DFT results

r²SCAN+rVV10 run on Ru(0001) (clean surface), reaction HfCp(NMe2)3 → C11H22HfN3* + H* (by C-H scission; HfCp(NMe2)3 = (cyclopentadienyl)tris(dimethylamido)hafnium) at a full inhibitor layer of iodoethane (bound by EtI → C2H4* + I* + ½ H2; 2.5 per nm²), 1.57 nm² of surface per supercell (remark: an unconfirmed saddle) finished: d(C–H) of the reacting pair at the TS = 2.20 Å, d(H–Ru) of the reacting pair at the TS = 1.67 Å, d(C–Ru) of the reacting pair at the TS = 3.47 Å